Simulation summary

Q: What does r2SCAN meta-GGA give for Si substituting for Sc at the Σ3 (112)[1-10] symmetric tilt grain boundary in L12 Al3Sc (1.22 solute atoms/nm²)?
A: The minimum Si–Al separation is 2.80 Å, the minimum Si–Sc separation is 2.82 Å, the Bader charge q_B of the Si impurity is -1.44 e and the expansion normal to the boundary relative to the clean boundary is 0.01 Å.